First-principles data

* gaseous SnI4, name: tin tetraiodide: PBE0-D3(BJ)//ωB97X-D3(BJ) (remark: not checked against measurements) VIE 9.21 eV, adiabatic ionisation potential (AIP) 9.00 eV, adiabatic electron affinity 2.86 eV
* Mo(NH$_{2}$)Br on Mo/N-terminated β-Mo$_{2}$N(001): r²SCAN+rVV10//rev-vdW-DF2 (remark: the same calculation in rev-vdW-DF2 missed its lab check; the program warned about an electronic state) formation energy w.r.t. Mo(s) + HBr(g) + NH$_{3}$(g) + H$_{2}$(g) -2.38 eV